Calculated properties

| formula | symmetry | system | method | remark | result |
|---|---|---|---|---|---|
| amorphous SiO2 with 4.1 OH per nm² | - | Mo(CO)6 adsorbed on a full inhibitor layer of CF3COOH (bound by CF3COOH + OH* → C2O2F3* + H2O; 3.4 per nm²), less one molecule per cell,, 1.45 nm² cell | transition-state theory on HSE06-D3(BJ)//r2SCAN+rVV10 | not checked against measurements; one patch of a glass that a learned potential made; the slab has a lower form; with estimated vibrations | Arrhenius desorption activation energy of the intact molecule at 250 °C 0.51 eV; log10(k_des/s⁻¹) for molecular desorption at 150 °C 10.4; log10(k_des/s⁻¹) for molecular desorption at 250 °C 11.6; log10(k_des/s⁻¹) for molecular desorption at 350 °C 12.3 |
| orthorhombic Si2ON2 | #36 | As_O defect | DD-RSH-CAM | this method missed its lab check on levels | zero-phonon line for hole capture in charge state -1 4.23 eV; structural relaxation energy after a defect of charge -1 captures a hole 0.77 eV; average vibrational quantum for hole capture by a center of charge -1 88 meV; classical barrier ΔEb for non-radiative hole capture in the -1 charge state 3.87 eV; PL band maximum ħω_max for radiative capture of a VBM hole in charge state -1 3.46 eV; emission FWHM at 300 K for hole capture in charge state -1 0.63 eV |
| LaRh2P2 | P4/nmm | r2SCAN structure | r2SCAN + spin-orbit coupling + Boltzmann transport with a constant mean free path | not checked against measurements | transverse orbital magnetoresistance ratio averaged over three axes for field times mean free path of 100 T nm 1.5 %; transverse orbital magnetoresistance ratio averaged over three axes for field times mean free path of 1000 T nm 44 %; relative resistivity change from orbital motion in a longitudinal magnetic field, averaged over three axes at Bℓ = 100 T nm 0.62 %; relative resistivity change from orbital motion in a longitudinal magnetic field, averaged over three axes at Bℓ = 1000 T nm 11 % |
| the reaction TiI4* + SiH3* → TiI3* + SiH3I* on Si-terminated C54-TiSi2(111) | - | - | r2SCAN+rVV10//rev-vdW-DF2 | the same calculation in rev-vdW-DF2 missed its lab check | energy barrier measured from the isolated adsorbed reactants 0.41 eV |
| bare WC(0001), ending in W | - | tetrakis(dimethylamido)hafnium adsorbed, surface cell area 0.88 nm² | transition-state theory on r2SCAN+rVV10 | not checked against measurements | Arrhenius desorption activation energy of the intact molecule at 250 °C 3.98 eV; log10 of the frequency factor for molecular desorption in s⁻¹ at 250 °C 24.2; log10(k_des/s⁻¹) for molecular desorption at 150 °C -23.2; log10(k_des/s⁻¹) for molecular desorption at 250 °C -14.2; log10(k_des/s⁻¹) for molecular desorption at 350 °C -8.0; log10(k_des/s⁻¹) for molecular desorption at 450 °C -3.6 |
| amorphous In-Ga-Zn oxide (In:Ga:Zn = 5:1:6) | - | O atom (bonded to 3 In and 1 Zn; 3.76 Å from the defect) at interstitial H (charge -1; as H on metal; nearest metals Zn at 1.7 Å, In at 2.0 Å, In at 2.8 Å, In at 3.0 Å and Zn at 3.1 Å) | r²SCAN | not checked against measurements; a learned potential made the glass; usually not the lowest form at this charge; without the cell's charged background, about 0.2 eV higher per unit of positive charge; with the core hole its sign may differ | initial-state O 1s core-level binding energy shift relative to the O average in the defect-free film -0.18 eV; initial-state O 1s core-level shift (CLS) from the same atom's binding energy in the pristine structure -0.14 eV |
| 1L-MoSe2 on 1L-WSe2 (R-type, AbA BcB) | - | registry given bottom first, anions in caps, strained to a shared lattice constant a | rev-vdW-DF2 | not checked against measurements | Ev vs. top-surface vacuum level -5.337 eV; EC − E_vac,top -4.083 eV |
| diamond-cubic Ge | - | V_Ge defect, at the measured lattice, charge -3, spin 1/2, about C1 symmetry, nucleus: Ge with 4 Ge at 2.46 to 2.54 Å, 5.57 Å from the atom with the most spin | r2SCAN on HSE06 geometries | probably depends on the cell's size; sensitive to the k-mesh | atomic spin population (Voronoi partitioning) 0.060 electrons |
| rhombohedral LaAlO3 | R-3c | Sn on La's site, in the growth that favours it most, with chemical potentials relative to the elements of 0 eV for Sn and -5.54 eV for La | r2SCAN with HSE06 band edges | not checked against measurements | formation energy E_f of the defect with charge +1 for a Fermi level at the top of the valence band -0.17 eV; formation energy E_f of the defect with charge 0 for a Fermi level at the top of the valence band 2.42 eV; formation energy E_f of the defect with charge -1 for a Fermi level at the top of the valence band 4.48 eV; energy of defect formation with the Fermi level at the gap centre 1.82 eV |
| Al(CH3)F* dissociation to AlF* + CH3* on RuAl(100)-Al | - | - | rev-vdW-DF2 | - | breaking Al-C bond distance at the TS 3.55 Å; ν‡ (magnitude of the imaginary frequency, fixed slab) 23 1/cm; net adsorbate charge at the transition state from Bader analysis -1.22 e; ΔZPE‡ (forward) -0.04 eV |
| a rearranged form of amorphous InGaZnO4 with OH, after adsorbing 1.7 HF per nm² | - | 1.16 nm² cell | r2SCAN+rVV10 | a rebuilt layer, which a real surface needn't reach; from a provisional projection; one patch of a glass that a learned potential made | mean ICOHP per H–O bond, added H with 1 O neighbours -9.23 eV; mean BO(H–O) by ICOBI, added H bonded to 1 O 0.76 |
| Si–O bond cleavage in Si(OSiH3)2(OH)-OSiH3 (SiO2 cluster model) by HF with acetic acid in aqueous solution | - | 3 additional explicit water molecules, 1 M preassociated etchant, alternative associative pathway, not the lowest path found | ωB97M-V/SMD//B3LYP-D4 | this method missed its lab check | effective activation Gibbs energy at 25 °C (maximum rise above the lowest preceding minimum, reactants included) 50.1 kJ mol⁻¹ |